[vdW-DF] VTaC2 in C2/m: density of states within about 0.4 eV of the Fermi energy = 0.459 states/eV per atom
[rev-vdW-DF2] ZrSnS3Se in P3m1, lead substituting for tin (site 1 of 2), 1 in every 6 substituted: substitution energy E_sub = 1.29 eV
[BEEF-vdW] Ta4MoS10 in R3m, vanadium substituting for tantalum (site 4 of 4), 8.33% V doping: maximum local spin moment = 1.277 μB
[MACE-MPA-0 (machine-learned potential)] Zr5NbBC4 in C2/m: formation enthalpy = -0.73 eV per atom
[DFT (r2SCAN)] CdZn2SSe2 in I-4m2: lattice constant a = 4.028 Å, c-axis length = 17.36 Å
[v2-sregTM] Ca2HfZrSb4 in P2/m, As substituting for Sb (next to 3 Ca, 1 Hf and 2 Zr), 1 in 16: density of states within about 0.4 eV of the Fermi energy = 0.250 states/eV per atom
[HISS] orthorhombic calcium metaplumbate: theoretical Eg = 2.20 eV
[PET-MAD-S 1.6 (machine-learned potential)] SnHg3Se4 in I-42m: V/N = 31.8 Å³/atom
[MS-B86bl] HfTi2Zn3 in P4/mmm, (1 0 1) slab, 12.0 Å thin film: vacuum work function = 3.72 eV
[PET-MAD-S 1.6 (machine-learned potential)] In3GaAs2Sb2 in Fmm2: longitudinal wave velocity of the polycrystalline aggregate = 3.862 km s⁻¹, transverse wave speed cT in a polycrystalline solid = 2.112 km s⁻¹, ΘD (elastic) = 225.6 K
[vdW-DF3-opt1] MgIn3Ga2O8 in Imm2: density of states within about 0.4 eV of the Fermi energy = 0.093 states/eV per atom
[DFT (r2SCAN)] L12 TiIr3, cadmium substituting for iridium, 1 in every 24 substituted: lattice constant a = 3.863 Å, average nearest-neighbor distance at the 12-coordinate dopant site = 2.785 Å, volume change per atom = 0.953 %